First-principles data

We ran r²SCAN+rVV10 on Tb-doped tetragonal (P42/nmc) HfO2 with Tb on 18.8% of cation sites and compensating vacancies on 4.69% of O sites (stress-free, Hf26Tb6O61 SQS supercell, one configuration) (remark: the tetragonal cell is distorted, and is tetragonal only on average; nearer to cubic than to tetragonal) and found that its average dynamical charge of Tb, Born (transverse) is 4.00 e, its average dynamical charge of Hf, Born (transverse) is 5.22 e and its average dynamical charge of O, Born (transverse) is -2.62 e.